Calculations on an O vacancy near the interfaces of HfO2 over SiO2 on Si(110) (site bound to 3 Hf in a-HfO2, 3.5 Å away from interface 2, the first between SiO2 and HfO2) with HSE06 hybrid DFT (remark: one site in one model; one charge is only metastable; the glass itself may hold the carrier; the defect moves or rebonds away from this site; a nearby site is lower; a lower state of another sort isn't counted; this method missed its lab check) yield a transition level above valence band of Si (+1/0) of 1.99 eV, a transition level below conduction band of Si (+1/0) of -0.87 eV, a transition level above valence band of amorphous SiO2 (+1/0) of 5.71 eV, a transition level below conduction band of amorphous SiO2 (+1/0) of 1.77 eV, a transition level above valence band of amorphous HfO2 (+1/0) of 4.74 eV and a transition level below conduction band of amorphous HfO2 (+1/0) of 0.81 eV. With TASK, we obtain for a near-interface V_Si in the Si(001)/SiO2 system, interface model 3 (0.6 Å inside Si, measured from interface 2, 2 O + 2 Si bonded) (remark: one site in one model; a metastable level in HSE06; includes a wider rearrangement of the stack; not converged with the cell's size; the same calculation in HSE06 missed its lab check) a transition level above valence band of Si (-1/-2) of 0.88 eV. With r2SCAN meta-GGA, we obtain for a Si dangling bond (backed by three Si) near the interface of Al2O3 on Si(001) (0.9 Å into the Si from interface 1, the upper (001) face of Si against Al2O3) (remark: one site in one model; the same calculation in HSE06 failed its lab check) a transition level above valence band of Si (0/-1) of 0.38 eV. With TASK, we obtain for a Si dangling bond (backed by three Si) with N in place of the Si near the interface of HfO2 on Si(001) (0.7 Å into the Si from interface 2, the lower (001) face of Si against HfO2) (remark: one site in one model; one charge is only metastable; its depth differs with its charge; the same calculation in HSE06 missed its lab check) a transition level above valence band of Si (0/-1) of 1.23 eV. With TASK, we obtain for missing N atom near the interface of a Si3N4 film on Si(001) (layer: amorphous Si3N4, distance from interface 1: 3.2 Å, bonded atoms: 3 Si) (remark: one site in one model; a metastable level in HSE06; the defect moves or rebonds away from this site; the same calculation in HSE06 missed its lab check) a transition level above valence band of Si (0/-1) of 0.13 eV. Calculations on interstitial H near the interface of Si4O5N2 on Si(001) (2.5 Å into the Si from interface 2, bonded to 2 Si at charge +1, bonded to 1 Si at charge -1) with r2SCAN meta-GGA (remark: one site in one model; its depth differs with its charge; the same calculation in HSE06 missed its lab check) yield a transition level above valence band of Si (+1/-1) of 0.44 eV. Calculations on an O vacancy near the interfaces of Hf0.5Zr0.5O2 over SiO2 on Si(001) (1.7 Å into the amorphous SiO2 from interface 3, the second interface of SiO2 with Hf0.5Zr0.5O2, at a site bonded to 2 Si) with TASK (remark: one site in one model; a metastable level in HSE06; not converged with the cell's size; the same calculation in HSE06 missed its lab check) yield a transition level above valence band of Si (+2/+1) of 0.80 eV.